First-principles data

crystal	system	method	remark	result
rock salt GaN with Zn on 2.08% of the cation sites and O on 2.08% of the anion sites	stress-free, one quasi-random Ga47ZnN47O cell	GGA-PBEsol	not checked against measurements	lattice constant a 4.222 Å
clean GaN(0001) 2x2, Ga adatom model	reaction SiH4(g) → SiH3* + H* (dissociative adsorption; SiH3 goes to the Ga adatom and H to the Ga rest atom) at an adatom and the nearest rest atom (bare Ga and bare Ga), in-plane supercell area 1.05 nm²	transition-state theory on r²SCAN+rVV10	this method missed its lab check on barriers; other bonds change too	log10 of the rate of crossing the barrier in s⁻¹ (from the gas at 1 Torr, per free site, 700 °C) 4.0; log10 of the rate of crossing the barrier in s⁻¹ (from the gas at 1 Torr, per free site, 900 °C) 3.9; log10 of the rate of crossing the barrier in s⁻¹ (from the gas at 1 Torr, per free site, 1100 °C) 3.8; log10 of the rate constant of crossing the barrier in s⁻¹ (from the adsorbed state, 700 °C) 10.4; log10 of the rate constant of crossing the barrier in s⁻¹ (from the adsorbed state, 900 °C) 10.7; log10 of the rate constant of crossing the barrier in s⁻¹ (from the adsorbed state, 1100 °C) 10.9
single gas-phase pair of neutral Fe and Ta atoms	lowest-energy state found, with respect to the isolated atoms	scalar-relativistic Hartree-Fock	not checked against measurements	interaction energy (0.3 Å apart) 10393.1 eV; interaction energy (0.35 Å apart) 6889.3 eV; interaction energy (0.4 Å apart) 4653.1 eV; interaction energy (0.45 Å apart) 3229.5 eV; interaction energy (0.5 Å apart) 2305.8 eV; interaction energy (0.6 Å apart) 1241.0 eV
Ge(111):H (1 H on each outermost Ge)	recoil ejection of GeH from the surface, T = 0 K, supercell area 1.25 nm², one trajectory following a 7.214 eV outward normal recoil of the whole GeH species, with its Ge atom 1.55 Å deeper than the topmost atom and 3 Ge–Ge bonds to the surface	r²SCAN molecular dynamics	-	greatest force pulling the GeH back 4.18 eV/Å; rise of the GeH at the greatest force 1.06 Å; angle of its flight from the normal (as the GeH comes clear) 4 degrees; kinetic energy of its lateral motion (as the GeH comes clear) 0.00 eV; kinetic energy of its rotation and vibration (as the GeH comes clear) 0.19 eV; kinetic energy of the slab (as the GeH comes clear) 0.19 eV
gaseous Si(OH)(OMe)2	name: hydroxodimethoxosilicon	ωB97M-V without VV10//ωB97X-D3(BJ)	not checked against measurements	mean static electronic polarizability 10.2 Å³
FE o-phase HfO2 (Pca2_1) containing substitutional Y (12.5% of cations, filling adjacent bc cation planes in turn) and compensating O vacancies (3.12% of O sites)	σ = 0, Hf28Y4O62 supercell	r²SCAN+rVV10	-	volume per cation site 33.81 Å³; mean polar displacement of the anions from their fluorite sites 0.241 Å
α-quartz silicon(IV) oxide	Au on the Si site, spin magnetic moments of 1 and 0 μB in charge states 0 and -1, respectively	HISS	such values missed their lab check	vertical emission energy if radiative (electron capture at charge 0) 5.28 eV; vertical photoionization energy (electron release from charge -1) 7.40 eV; vertical emission energy if radiative (hole capture at charge -1) 1.57 eV; vertical photoionization energy (hole release from charge 0) 3.69 eV
atomic iodine adsorbed as a layer on Al/Rh-terminated RhAl(110)	slab cell with a surface area of 1.01 nm²	optB88-vdW//rev-vdW-DF2	not checked against measurements	mean formation energy per adsorbate (6.9 per nm², against I2(g)) -1.49 eV; mean formation energy per adsorbate (7.9 per nm², against I2(g)) -1.30 eV
ThCr2Si2-type ScCo2Si2	-	r2SCAN meta-GGA	not checked against measurements	share of the Fermi surface area (open sheets) 65 %; share of the Fermi surface area (closed hole pockets) 35 %
zincblende SiGe	Ge-site vacancy paired with the F interstitial, an ordered alloy, charge -2, spin 1/2, about Cs symmetry, nucleus: Ge with 3 Si at 2.39 to 2.45 Å, with the most spin, mean of 2 alike	DD-PBE0 on HSE06 geometries	the isotropic part lacks core polarization	isotropic ⁷³Ge hyperfine coupling a -187 MHz; axial ⁷³Ge hyperfine coupling b (A∥ = a + 2b) -7.96 MHz
monoclinic HfO2(001) between TaN(001) electrodes	O atom (bonded to 3 Hf at 2.11 to 2.53 Å and 1 Ta at 2.23 Å; 2.2 Å into the monoclinic HfO2(001) from the electrode's outer plane) in a stack	r2SCAN meta-GGA	one small model of the interface; the stack has a lower, rebuilt form	Bader charge of O (ground state) -1.42 e; gain of electrons on the atom with a core hole (in the bands within about 1 eV of the Fermi level) 0.00
gas-phase DI channel e⁻ + Ir(O)H2 → 2e⁻ + Ir(O)H⁺ + H	-	r²SCAN-D4//ωB97X-D3(BJ)	not checked against measurements	thermochemical threshold energy at 0 K 12.28 eV
SnF4 (001)	ligand transfer F* + SiCl4 → Cl* + SiFCl3, which hands Cl to a top Sn atom (originally bonded to 6 F), 1.65 nm² slab cell	r²SCAN+rVV10	not checked against measurements	adsorption energy before reaction (negative if bound) -0.36 eV; reaction energy (from the separated reactants to the separated products) -0.84 eV; reaction energy (from the separated reactants to the adsorbed products, before desorption) -1.27 eV; desorption energy of the gaseous product 0.43 eV
gas-phase reaction MoO2Br2 + cyclo[NHSiH2NHSiH2] → MoO2(NHSiH2NHSiH2Br)Br	second reactant: a molecular model of a silazane ring of two Si; surface modeled: silicon nitride	ωB97M-V//ωB97X-D3(BJ)	not checked against measurements; the new group bends back onto the metal, which a surface may not allow; a structure keeps a stray imaginary mode	reaction enthalpy at 298 K -102.0 kJ/mol; Gibbs energy of reaction at 100 °C and 1 bar -38.7 kJ/mol; Gibbs energy of reaction at 200 °C and 1 bar -20.7 kJ/mol; Gibbs energy of reaction at 300 °C and 1 bar -2.7 kJ/mol; Gibbs energy of reaction at 400 °C and 1 bar 15.3 kJ/mol
gas-phase dissociative electron attachment e⁻ + AlMe2(acac) → AlMe2⁻ + acac	acac: acetylacetonato	r²SCAN-D4//ωB97X-D3(BJ)	not checked against measurements	thermochemical threshold energy at 0 K 5.07 eV
Al(N(CH3)2)2(acac) adsorbed on Al/Sc-terminated Al3Sc(111)	acac: acetylacetonate	rev-vdW-DF2	this method missed its lab check on binding energies	harmonic free energy of adsorption at 10 Pa (200 °C) -0.43 eV; harmonic free energy of adsorption at 10 Pa (300 °C) -0.09 eV; harmonic free energy of adsorption at 10 Pa (400 °C) 0.25 eV
amorphous In-Ga-Zn oxide (In:Ga:Zn = 2:2:1)	O atom (bonded to 1 In, 1 Ga and 1 Zn at 1.85 to 2.10 Å), defect-free, quenched sample 3	LAK on r²SCAN geometries	such values missed their lab check; a learned potential made the glass	quadrupole coupling C_Q of ¹⁷O 4.67 MHz
SiHI3 on the Si-terminated C49-TiSi2(021) surface (a < c < b)	-	RPBE//rev-vdW-DF2	the same calculation in rev-vdW-DF2 missed its lab check	adsorption energy (negative if bound) 0.42 eV; formation energy (against HI(g), SiH4(g) and H2(g)) -1.38 eV
bare W(110)	surface W atom (bonded to 10 W, and to N of the adsorbate; level with the adsorbate-free surface's top heavy atom; one of 4 alike) beside reacted NO (split into N (on W) and O (on W)), coverage 0.88 per nm²	r²SCAN on r²SCAN+rVV10 geometries	other products may be lower	Bader charge of W (ground state) 0.42 e; Bader charge of W (with the core hole, counting its charge) -0.16 e
oxygen vacancy near the a-SiO2/a-InGaZnO4 interface (model 2)	1.7 Å deep in the a-SiO2 layer measured from interface 1, bonded to 2 Si	HSE06 hybrid DFT	one site in one model; a nearby site is lower; a lower state of another sort isn't counted; includes a wider rearrangement of the stack; not converged with the cell's size; this method missed its lab check	effective correlation energy U (charge +1) -0.77 eV
InGaZnO4 in a low-density amorphous state at 5.53 g/cm³	O atom (bonded to 1 Ga and 2 Zn; 2.78 Å from the defect) at an O vacancy holding two H (charge +2; as one H on metal and a hydroxyl; the missing O was bonded to 2 In, 1 Ga and 1 Zn; nearest metals Ga at 1.7 Å, Zn at 2.0 Å, In at 2.6 Å, In at 2.9 Å and Ga at 3.1 Å)	r2SCAN meta-GGA	such values missed their lab check; a learned potential made the glass; the sign means little, as η is near 1	quadrupole coupling C_Q of ¹⁷O -5.27 MHz; field-gradient asymmetry η 0.99
interstitial hydrogen close to the interface of SiO2 with the (001) face of silicon (model 2)	d = 0.1 Å into Si from interface 2, 2-fold Si coordination for q = +1, 1-fold for q = -1	HISS	one site in one model; includes a wider rearrangement of the stack; its depth differs with its charge; the same calculation in HSE06 missed its lab check	effective correlation energy U (charge 0) 0.36 eV
anatase cell of 8 TiO2 units with 4 Sc and 4 Ta occupying Ti positions	lowest-energy configuration in the search, zero-stress geometry, symmetry P2/c	r²SCAN+rVV10	not checked against measurements	effective coordination number of Ta 5.8; largest displacement of Ta from its ideal site 0.05 Å; largest displacement of O from its ideal site 0.09 Å
HCOOH/Rh(211) adsorption system	-	rev-vdW-DF2	-	zero-point energy change on adsorption 0.01 eV; net Bader charge on the adsorbate -0.01 e; work function change on adsorption (one adsorbate per 1.07 nm²) -0.57 eV; highest harmonic wavenumber of the adsorbate 3014 cm-1
single gas-phase pair of neutral Zr and Re atoms	lowest-energy state found, with respect to the isolated atoms	scalar-relativistic ωB97M-V	not checked against measurements	interaction energy (0.8 Å apart) 613.4 eV; interaction energy (0.9 Å apart) 366.2 eV; interaction energy (1 Å apart) 219.6 eV
uncovered (111) face of iridium	surface Ir atom (bonded to 9 Ir, and to Ga of the adsorbate; level with the adsorbate-free surface's top heavy atom; one of 2 alike) beside reacted GaCl3 (split into Cl2Ga (on Ir) and Cl (on Ir)), adsorption density 0.98 nm⁻²	PBEsol ΔSCF on r²SCAN+rVV10 geometries	its lab check passed, but had no case like this; other products may be lower	core-level Ir 4f7/2 binding energy (from the Fermi level, calibrated to one measured line) 60.27 eV; core-level Ir 4f7/2 binding-energy shift (relative to the substrate's own line) -0.53 eV
(111)-oriented bixbyite In2O3 with 1.7 oxygen atoms per nm² of its clean surface exchanged for chlorine at 2 Cl per O	removal of one surface atom as InCl3(g), 1.78 nm² slab cell	r²SCAN+rVV10	not checked against measurements; an upper bound	removal energy (at the easiest site found, with any ligands taken from the surface) 6.32 eV
hexafluorobutadiene adsorbed on Mo(110), with half a layer of O in threefold hollows (2×1)	associative (non-dissociative) adsorption at 0.89 nm⁻²	vdW-DF2	not checked against measurements; a bond of the surface opens	adsorption energy (negative if bound) -0.53 eV
single gas-phase pair of neutral Ar and Cr atoms	energies in the center-of-mass system, collision at zero impact parameter, lowest state found	scalar-relativistic ωB97M-V	not checked against measurements	distance of closest approach (at 1 eV) 2.178 Å; distance of closest approach (at 3 eV) 1.845 Å; distance of closest approach (at 10 eV) 1.531 Å; distance of closest approach (at 30 eV) 1.243 Å; distance of closest approach (at 100 eV) 0.933 Å; distance of closest approach (at 300 eV) 0.705 Å
single gas-phase pair of neutral Ga and Te atoms	most stable electronic state found within the spin-unrestricted approach	scalar-relativistic r²SCAN	-	expectation value of S² (0.3 Å apart) 0.75; expectation value of S² (0.35 Å apart) 0.75; expectation value of S² (0.45 Å apart) 3.76; expectation value of S² (0.5 Å apart) 3.75; expectation value of S² (0.6 Å apart) 0.84; expectation value of S² (0.7 Å apart) 0.76
W/a-HfO2/W junction with (110)-oriented electrodes	W atom (bonded to 1 O at 2.18 Å, 10 W at 2.65 to 3.22 Å and 1 Hf at 3.69 Å; in the electrode's outer plane) in a stack	LAK ΔSCF on r²SCAN geometries	atoms' shifts narrowly missed their lab check; one small model of the interface; the stack has a lower, rebuilt form	core-level W 4f7/2 binding energy (from the Fermi level, calibrated to one measured line) 31.29 eV; core-level W 4f binding-energy shift (relative to the mean line inside the electrode) 0.13 eV
gas-phase ion-pair formation e⁻ + Ta(NtBu)H2 → Ta(NtBu)H⁺ + H⁻ + e⁻	-	CCSD(T)//ωB97X-D3(BJ)	not checked against measurements	thermochemical threshold energy at 0 K 9.13 eV